Simulation summary

Ba2LaRuO6 (P-1, No. 2) / optB88-vdW / net magnetization: 0.3 μB/atom
chi-WCo<sub>3</sub> / hybrid DFT (HSE06) / net magnetization: 0.6 μB/atom
Fe<sub>3</sub>Pt (P4/mmm, No. 123) / hybrid DFT (HSE06) / net magnetization: 2.4 μB/atom; vs experiment: Fe3Pt (Cu3Au type, Pm-3m): saturation moment per atom 2.24 μB (0 K, ordered state)
FePbGe (Ima2, No. 46) / rSCAN / net magnetization: 0.8 μB/atom
Cr2TaNb2N5 (P1) / DFT (PBEsol) / net magnetization: 0.4 μB/atom
La<sub>2</sub>Ni<sub>17</sub> (R-3m, No. 166), on the lattice of La2Fe17 / DFT (PBEsol) / net magnetization: 0.4 μB/atom
MnNi3Al2 (P-3m1) / DFT (PBEsol) / net magnetization: 0.7 μB/atom
Cr<sub>3</sub>Ge (Fm-3m, No. 225) / LDA (VWN) / net magnetization: 0.1 μB/atom
Ti (Pm-3n) / SCAN+rVV10 / net magnetization: 0.9 μB/atom
Rh<sub>2</sub>CoPb (I4/mmm, No. 139) / DFT (PBEsol) / net magnetization: 0.6 μB/atom
CrPd3 (I4/mmm) / DFT (r2SCAN) / net magnetization: 0.8 μB/atom
FeZn<sub>12</sub> (Im-3, No. 204) / DFT (PBEsol) / net magnetization: 0.1 μB/atom
WCr<sub>2</sub>PtC (P4/mmm, No. 123), +1% biaxial strain in the (001) plane, other dimensions held / r²SCAN+rVV10 / net magnetization: 0.0 μB/atom
Cs<sub>4</sub>IrS<sub>4</sub> (C2/m, No. 12), +3% uniaxial strain along [100] / r²SCAN+D3(BJ) (remark: not the ground state) / net magnetization: 0.3 μB/atom
AlVSe<sub>4</sub> (P2/m, No. 10), on the lattice of AlTaSe4 / r²SCAN+D3(BJ) / net magnetization: 0.1 μB/atom
TlRuCrO<sub>6</sub> (P312, No. 149) / DFT (r2SCAN) (remark: doubtful: the cells may be in different spin or electronic states, so their differences needn't come from the stated change) / net magnetization: 0.5 μB/atom